DFT results

| Formula | Case | Functional | Remark | Result |
|---|---|---|---|---|
| a-InGaZnO4 (6.9 OH/nm²) | band of the Ga-O stretch of OH bonded to two Ga (mixed with the In-O stretch of OH bonded to Ga and In; the lower in wavenumber of 2 such; one mode per cell) at the reacting site after the step O-GaMe2* + H2O → O-GaMe(OH)* + CH4 (earlier: GaMe3 binds at O-H and loses Me as CH4), simulation cell of 1.2 nm² | PBEsol | one small patch, and a learned potential made the glass; the product may have lower forms | mean length of the stretching bonds 1.992 Å |
| low-cristobalite SiO2(101) (single-silanol coverage: 4.9 nm⁻²) | band of the Si-O stretch of OH bonded to Hf and Si (one mode per cell) at the reacting site after the step Hf-O-H* + GaMe3 → Hf-O-GaMe2* + CH4 (earlier: HfCl4 binds at O-H and loses Cl as HCl, then H2O replaces the grafted group's Cl with OH, releasing HCl (three times)), simulation cell of 1.6 nm² | r2SCAN+rVV10 | the product may have lower forms | mean length of the stretching bonds 1.669 Å; Cartesian force constant between the bond's two atoms (along the bond) 19.6 eV/Å² |
| hydroxylated α-Al2O3(0001) with a bridging OH density of 15.3 nm⁻² | band of the Al-O stretch of OH bonded to two Al and Hf (mixed with the motion of the slab's own bonds; antisymmetric Al-O stretch of OH bonded to two Al; the lower in wavenumber of 2 such; one mode per cell) at the reacting site before the step O-H* + (O)2HfCl2* → (O)3HfCl* + HCl (earlier: HfCl4 binds at O-H and loses Cl as HCl, then the grafted group loses Cl as HCl to another O-H), simulation cell of 1.4 nm² | PBEsol | - | mean length of the stretching bonds 1.888 Å |
| clean Mo(110) | band of the symmetric Mo-O stretch of OH bonded to three Mo (one mode per cell) at the reacting site before the step OH* → O* + H* (earlier: OH is adsorbed alone), simulation cell of 1.1 nm² | rev-vdW-DF2 | - | mean length of the stretching bonds 2.178 Å |
| hydroxylated monoclinic HfO2(-111), with 2.3 terminal OH and 2.3 bridging OH per nm² | band of the symmetric W-F stretch of F bonded to W (one mode per cell) at the reacting site after the step O-H* + WF6 → O-WF5* + HF, 1.3 nm² cell | r2SCAN+rVV10 | other bonds also changed, which the equation doesn't show; the product may have lower forms | mean length of the stretching bonds 1.849 Å; Cartesian force constant between the bond's two atoms (along the bond) 27.1 eV/Å² |
| Si(100)-(2×1) with the dangling bond of each dimer atom saturated by H | band of the symmetric C-H stretch of CH3 bonded to O (one mode per cell) at the reacting site after the step Si-H* + Hf(MeCp)2Me(OMe) → Si-Hf(MeCp)2(OMe)* + CH4, simulation cell of 1.2 nm² | rev-vdW-DF2 | the product may have lower forms | mean length of the stretching bonds 1.108 Å |
| bare (0001)-oriented β-Si3N4 surface | band of the symmetric C-H stretch of CH3 bonded to N (one mode per cell) at the reacting site after the step SiMe3(NMe2) → SiMe3* + NMe2*, simulation cell of 1.5 nm² | PBEsol | the product may have lower forms | mean length of the stretching bonds 1.109 Å |
| Ge(111), with one H on each top Ge atom | band of the antisymmetric C-H stretch of CH3 bonded to N (the lower in wavenumber of 2 such; 9 modes per cell) at the reacting site after the step Ge-H* + Hf(NMe2)4 → Ge-Hf(NMe2)3* + HNMe2, 1.2 nm² cell | rev-vdW-DF2 | the product may have lower forms | mean length of the stretching bonds 1.109 Å |
| bare Ru(0001) | band of the symmetric Ru-O stretch of O bonded to three Ru (the lower in wavenumber of 2 such; one mode per cell) at the reacting site after the step RuO4 → RuO3* + O*, 1.0 nm² cell | rev-vdW-DF2 | the product may have lower forms | mean length of the stretching bonds 1.985 Å |